compound  symmetry  case  method  isotropic ¹⁴N hyperfine coupling a [MHz]  axial ¹⁴N hyperfine coupling b (A∥ = a + 2b) [MHz]  quadrupole coupling eQVzz/h of ¹⁴N [MHz]  field-gradient asymmetry η  net spin on the atom (in its Voronoi cell) [electrons]  net s spin on the atom (in its PAW sphere) [electrons]
wurtzite AlN  No. 186  Ca_Al-Si_Al complex, charge +1, spin 1/2, about C1 symmetry, nucleus: N with 3 Al at 1.90 to 1.94 Å and 1 Ca at 2.22 Å, with the most spin  HSE06  23.8  35.8  5.12  0.01  0.753  0.018